Calculated properties

| Formula | Space group | Theory | Result |
|---|---|---|---|
| orthorhombic AuSi | Pnma | r2SCAN | average volume per atom 18.8 Å³/atom |
| InGa2Sb3 | Cmc21 | LAK | theoretical direct gap E_g,dir 0.373 eV |